DFT results

Within GGA-PBEsol, CuPtBa<sub>2</sub> in R3m is found to have a C13 of 6.31 GPa, a C33 of 21.11 GPa, a C44 of 2.51 GPa and a VRH Poisson's ratio of 0.334. C40 VSi2 in P6422 was studied in r²SCAN, where its a-axis lattice constant equals 4.534 angstrom, its c lattice constant equals 6.322 angstrom, its ρ equals 4.741 g cm⁻³, its mean nearest-neighbour (NN) spacing equals 2.472 angstrom and its shortest V nearest-neighbor distance equals 2.490 angstrom. In experiments on it, a = 4.56, c = 6.36 Å (C40) and the density is 4.71 g/cm³ (C40, calculated from X-ray cell). Within r²SCAN, B8P6SbAs in Amm2 (-3.6% uniaxial strain along [001], other dimensions held) is found to have a harmonic mean of the directional hole effective masses of 0.323 mₑ, an E<sub>strained</sub> − E<sub>unstrained</sub> of 17.22 meV atom⁻¹ and a stress along the uniaxial loading direction (positive for tension) of -12.16 GPa. Au<sub>7</sub>Mo in P-6m2 was studied in WC, where its density of states N(E) averaged over approximately E<sub>F</sub> ± 0.2 eV equals 0.639 states/eV per atom. beta-MoGe<sub>2</sub> in I4/mmm was studied in MS2, where its density of states N(E) averaged over approximately E<sub>F</sub> ± 0.2 eV equals 0.166 states/eV per atom and its mean carrier speed at the Fermi energy equals 4.019 10⁵ m/s. Mg2MnPN4 in Fmm2 was studied in r²SCAN, where its net magnetic moment μ equals 0.00 μB per atom. CoLu in R-3m was studied in r²SCAN, where its ρ equals 10.31 g cm⁻³, its mean nearest-neighbour (NN) spacing equals 2.750 angstrom, its a-axis lattice constant equals 3.323 angstrom, its c lattice constant equals 11.82 angstrom and its shortest Co nearest-neighbor distance equals 2.750 angstrom. Within r²SCAN, AlCuNb in Imma is found to have a volume of 14.5 Å³/atom. Within MGGAC, PdBaO<sub>3</sub> in P6<sub>3</sub>mc (in the CaPdO<sub>3</sub> lattice) (remark: doubtful) is found to have a harmonic mean of the directional hole effective masses of 2.050 mₑ. Within rVV10, Si<sub>2</sub>C<sub>3</sub> in Imma ((010) biaxial strain, ε = +2.4%) is found to have an E<sub>strained</sub> − E<sub>unstrained</sub> of 21.80 meV atom⁻¹ and an average in-plane normal stress (+ tensile, − compressive) of 12.20 GPa. Within PET-MAD-S 1.6 (machine-learned potential), Al4As3Sb in R3m is found to have a B<sub>0</sub> of 63 GPa. Ag<sub>4</sub>Au<sub>3</sub>Mg<sub>2</sub> in C2/m (P = 5 GPa) was studied in GGA-PBEsol, where its volume equals 16.2 Å³/atom. RuMo<sub>3</sub>Nb<sub>4</sub> in Pmmm ((001) biaxial strain, ε = +2%) was studied in LDA (VWN), where its density of states N(E) averaged over approximately E<sub>F</sub> ± 0.2 eV equals 0.624 states/eV per atom. Within GGA-PBEsol, L12 Co<sub>3</sub>Al is found to have an a-axis lattice constant of 3.527 angstrom, a ρ of 7.715 g cm⁻³, a mean nearest-neighbour (NN) spacing of 2.494 angstrom, a minimum first-shell distance around Co of 2.494 angstrom and a largest Co–ligand distance in the first coordination shell of 2.494 angstrom. NdGeSi in Cmcm was studied in r²SCAN, where its volume equals 22.9 Å³/atom. Within vdW-DF, TiZnF<sub>6</sub> in Fm-3m is found to have a B<sub>0</sub> of 71 GPa. Sn<sub>2</sub>Al<sub>4</sub>FeSc<sub>2</sub> in I4/mmm was studied in AM05, where its volume equals 18.6 Å³/atom. Within r²SCAN, CuAl6 in I4/mmm (-2.25% biaxial strain in the (001) plane) is found to have a density of states N(E) averaged over approximately E<sub>F</sub> ± 0.2 eV of 0.338 states/eV per atom, an E<sub>strained</sub> − E<sub>unstrained</sub> of 7.070 meV atom⁻¹ and an average in-plane normal stress (+ tensile, − compressive) of -3.667 GPa. Within GGA-PBEsol, W3Se4 in P63/m (remark: doubtful: the average over energy may be far from the value at the Fermi level itself, and can even change the other way) is found to have a density of states N(E) averaged over approximately E<sub>F</sub> ± 0.4 eV of 0.545 states/eV per atom. Within MVS, In<sub>2</sub>PdLaSi in I4mm (sheared by +3.6% between the [001] and [100] axes) is found to have a density of states N(E) averaged over approximately E<sub>F</sub> ± 0.2 eV of 0.274 states/eV per atom. Within GGA-PBEsol, Pt<sub>3</sub>SnS<sub>4</sub>Se<sub>4</sub> in P3m1 (P = 1 GPa) is found to have a density of states N(E) averaged over approximately E<sub>F</sub> ± 0.4 eV of 0.165 states/eV per atom. CuMo<sub>2</sub>Al<sub>3</sub> in P4/mmm was studied in PET-OMat-S (machine-learned potential), where its E<sub>f</sub> equals -0.06 eV atom⁻¹. Ce<sub>3</sub>Te<sub>4</sub> in I-43d was studied in GGA-PBEsol, where its net magnetic moment μ equals 0.55 μB per atom. MgZrCu4 in F-43m was studied in PET-OMAD-S (machine-learned potential), where its lowest Γ-point phonon frequency excluding acoustic modes (imaginary reported as negative) equals 107.3 cm^-1.